Simulation summary

Crystal, System, Method, Remark, Log10 of the uptake rate on TiN(100) over that on SiO2 (150 °C), Log10 of the uptake rate on TiN(100) over that on SiO2 (250 °C), Log10 of the uptake rate on TiN(100) over that on SiO2 (350 °C)
bare TiN(100) versus amorphous SiO2 with 4.1 OH per nm², "initial uptake of tetraisopropoxohafnium with no inhibitor, precursor at 10 Pa", transition-state theory on optB88-vdW//r2SCAN+rVV10 (no better than guessing on published processes), "r2SCAN+rVV10 missed its lab check on sticking probabilities; first steps on ideal surfaces, not a film's selectivity; one patch of a glass that a learned potential made; the slab has a lower form; this approach missed its lab check on selectivity; uptake on TiN(100) may be too high", 0.0, 0.0, 0.0